First-principles data

Crystal	Space group	System	Method	Remark	Result
α-quartz O2Si	P3_221, no. 154	Li–vacancy defect pair (Li_i–V_Si), charge -2, spin 1/2, about C1 symmetry, nucleus: O with 2 Si at 1.61 to 1.64 Å, 2.62 Å from the atom with the most spin	hybrid DFT (HSE06)	HSE06, which gave the structure, may spread the hole too far	isotropic ¹⁷O hyperfine coupling a -11.9 MHz; axial ¹⁷O hyperfine coupling b (A∥ = a + 2b) -2.44 MHz; quadrupole coupling eQVzz/h of ¹⁷O -5.56 MHz; field-gradient asymmetry η 0.18; net spin on the atom (in its Voronoi cell) 0.013 electrons; net s spin on the atom (in its PAW sphere) 0.001 electrons
baddeleyite-type HfO2	-	H–vacancy defect pair (H_i–V_O), charge -2, spin 1/2, on the O site with 4 Hf at a mean 2.20 Å, about C1 symmetry, nucleus: O with 4 Hf at 2.11 to 2.27 Å, 2.27 Å from the atom with the most spin	PBEsol on HSE06 geometries	-	isotropic ¹⁷O hyperfine coupling a -3.30 MHz; axial ¹⁷O hyperfine coupling b (A∥ = a + 2b) -2.66 MHz; net spin on the atom (in its Voronoi cell) 0.035 electrons
sapphire (Al2O3)	-	vacancy–C defect pair (V_O–C_Al), charge 0, spin 1/2, about C1 symmetry, nucleus: O with 1 C at 1.47 Å and 3 Al at 1.90 to 2.21 Å, 1.47 Å from the atom with the most spin	r²SCAN on HSE06 geometries	this charge is never the stable one; in a test radical the isotropic part was over 25% off the all-electron value	isotropic ¹⁷O hyperfine coupling a -18.0 MHz; axial ¹⁷O hyperfine coupling b (A∥ = a + 2b) -8.65 MHz